Calculations on tetragonal strontium magnesium tungstate (P4/mbm, No. 127) with revPBE (remark: doubtful: it includes the strain energy of another functional's geometry) yield a total-energy difference E − E(ordered I4/m) of 182.8 meV/atom.
Calculations on tetragonal La2ScAlO6 (P4/mbm, No. 127) with LAK (remark: doubtful: it includes the strain energy of another functional's geometry) yield a total-energy difference E − E(ordered I4/m) of 17.80 meV/atom.
Calculations on tetragonal Sr2HfZrO6 (P4/mbm, No. 127) with DFT-PBE (remark: doubtful: it includes the strain energy of another functional's geometry) yield a total-energy difference E − E(ordered I4/m) of 0.005 meV/atom.
Calculations on Sr2HfSnO6 (P4/mcc) with PBE0 (remark: doubtful: it includes the strain energy of another functional's geometry) yield a total-energy difference E − E(ordered I4/m) of 5.785 meV/atom.
With LAK, we obtain for tetragonal Sr2ZrTiO6 (P4/mbm, No. 127) (remark: doubtful: it includes the strain energy of another functional's geometry) a total-energy difference E − E(ordered I4/m) of 2.933 meV/atom.